First-principles data

Crystal  Case  Method  Remark  Electronic energy of the singlet relative to the triplet [eV]
gaseous W(CO)2  name: dicarbonyltungsten  r2SCAN-D4//ωB97X-D3(BJ)  the singlet is spin-contaminated, so the true gap is probably about twice this  0.20